First-principles data

Formula & Space group & System & Functional & Remark & Result & measured \\
\hline
BaSrTi2O6 & Cm & +1.5% biaxial strain in the (001) plane & rigid-ion Morse (force field) & doubtful & energy difference ΔE with respect to the unstrained lattice 3.968 meV/atom; mean biaxial stress (tension positive) 3.276 GPa & - \\
LuGa$_{2}$AlO$_{6}$ & R3 & - & DFT (PBE) & - & mean atomic volume 10.4 Å³ per atom & - \\
halite (NaCl) & - & - & DFT (PBEsol) & - & calculated band-gap energy 4.82 eV & band gap = 8.97 eV \\
Ta$_{2}$NbN$_{3}$ & P3 & under uniaxial strain of -2.4% in the [11-20] direction & SevenNet-0 (machine-learned potential) & - & mean atomic volume 11.5 Å³ per atom & - \\
Cr$_{12}$AsP$_{6}$ & P-6 & - & DFT (PBE) & - & heat of formation -0.36 eV/atom & - \\
SrCaZr$_{2}$O$_{6}$ & Fm-3m & - & DFT (PBEsol) & - & mean atomic volume 14.0 Å³ per atom & - \\
SnSi$_{2}$CGe$_{2}$ & P3m1 & pressure: 4 GPa & rev-vdW-DF2 & - & electronic DOS in a window of about ±0.2 eV centered on the Fermi energy 0.283 states/eV per atom & - \\
Cu3Au-type PtNi$_{3}$ & - & - & DFT (PBE) & - & density of states at the Fermi energy 1.706 states/eV per atom; average electron speed at the Fermi level 2.187 10⁵ m/s; degree of spin polarisation around E$_{F}$ -75.16 %; max. atomic spin moment m$_{s}$ 0.736 μ_B & - \\
Ga$_{3}$AlN$_{4}$ & Pm & (001) biaxial strain, ε = -2% & PBE+D3 & - & hole conductivity effective mass (directional harmonic mean) 0.554 m0; energy difference ΔE with respect to the unstrained lattice 10.67 meV/atom; mean biaxial stress (tension positive) -7.796 GPa & - \\
MnFe$_{2}$Ni$_{3}$ & C2/m & - & DFT (r2SCAN) & doubtful: it includes the strain energy of another functional's geometry & heat of formation -0.08 eV/atom & - \\
27R-SiC & - & (0001) biaxial strain, ε = -1% & Vashishta (force field) & - & energy difference ΔE with respect to the unstrained lattice 2.994 meV/atom; mean biaxial stress (tension positive) -4.762 GPa & - \\
Ru$_{3}$IrO$_{8}$ & Cmmm & (010) biaxial strain, ε = +2% & LAK & - & mean atomic volume 11.2 Å³ per atom & - \\
Mo$_{3}$P & I-42m & under uniaxial strain of -0.75% in the [001] direction & DFT (PBE) & - & calculated band-gap energy 0.00 eV & unstrained Mo3P (I-42m): band gap = 0 eV (a metal, no gap) \\
CsCuCl$_{2}$ & Cmcm & - & PET-OMat-S (machine-learned potential) & - & heat of formation -1.32 eV/atom & - \\
MgAgAs-type ErNiSb & - & - & DFT (r2SCAN) & - & net magnetization 1.00 μB per atom & - \\
Ag$_{8}$Cu$_{7}$Al & P3m1 & under uniaxial strain of +0.75% in the [11-20] direction & DFT (PBE) & - & energy difference ΔE with respect to the unstrained lattice 0.123 meV/atom; uniaxial stress σ (positive in tension) 0.524 GPa & - \\
GeBiSbTe₄ & I-4m2 & at p = 1 GPa & DFT (LDA) & - & calculated band-gap energy 0.00 eV & GeBiSbTe4 (trigonal, R-3m) at ambient pressure: band gap = 0.2 eV \\
TiNbSi2 & Pmmm & +3% uniaxial strain along [010] & DFT (PBEsol) & - & electronic DOS in a window of about ±0.2 eV centered on the Fermi energy 0.603 states/eV per atom; average electron speed at the Fermi level 4.440 10⁵ m/s & - \\
CrMnTe$_{2}$ & P4/mmm & - & DFT (PBE) & - & electronic DOS in a window of about ±0.2 eV centered on the Fermi energy 0.492 states/eV per atom; average electron speed at the Fermi level 5.767 10⁵ m/s; degree of spin polarisation around E$_{F}$ 28.08 %; max. atomic spin moment m$_{s}$ 4.255 μ_B & - \\
HgBiSeS$_{2}$ & - & atomically thin sheet & HSE06@PBE & - & calculated band-gap energy 1.36 eV & - \\
KScZr2O6 & Amm2 & - & hybrid DFT (HSE06) & - & calculated E$_{g}$^dir 5.540 eV & - \\
Sn2SSe & R-3m & - & hybrid DFT (HSE06) & - & calculated band-gap energy 0.15 eV & - \\
WMoSi4 & Cmmm & - & WC & doubtful & electronic DOS in a window of about ±0.2 eV centered on the Fermi energy 0.088 states/eV per atom & - \\
HgMg$_{2}$S$_{2}$Se & Imm2 & - & PW91 & - & mean atomic volume 26.0 Å³ per atom & - \\